Q: What does r²SCAN+rVV10 give for Ni2UO6 (space group P312)?
A: The maximum on-site magnetic moment is 1.38 μ_B, the μ_0M_s is 0.25 T and the ferromagnetic stabilization energy relative to the lowest competing magnetic order is 20 meV per magnetic atom.